First-principles data

C4H7N3O (P21/c) by r²SCAN+rVV10 -> average volume of carbon atoms by Bader partitioning 8.2 Å^3, average volume of hydrogen atoms by Bader partitioning 5.3 Å^3, average volume of oxygen atoms by Bader partitioning 16.6 Å^3, average volume of nitrogen atoms by Bader partitioning 13.2 Å^3
Sc3AsO7 (C2221) by r²SCAN -> average volume of scandium atoms by Bader partitioning 8.5 Å^3, average volume of arsenic atoms by Bader partitioning 5.7 Å^3, average volume of oxygen atoms by Bader partitioning 12.3 Å^3
Eu2Sc2Ge2O (I4/mmm) by r²SCAN -> average volume of europium atoms by Bader partitioning 22.1 Å^3, average volume of scandium atoms by Bader partitioning 11.1 Å^3, average volume of germanium atoms by Bader partitioning 35.6 Å^3, average volume of oxygen atoms by Bader partitioning 12.7 Å^3
HfMoFe4 (F-43m) by r²SCAN -> average volume of hafnium atoms by Bader partitioning 13.3 Å^3, average volume of molybdenum atoms by Bader partitioning 17.6 Å^3, average volume of iron atoms by Bader partitioning 13.0 Å^3